DFT results

Task: estimate the ωB97X-D3(BJ) result for gaseous NbCl4(NCO)⁺ (doublet, cation of: tetrachloro(isocyanato)niobium).
Answer: θ_max(Cl–Nb–N) 106 degrees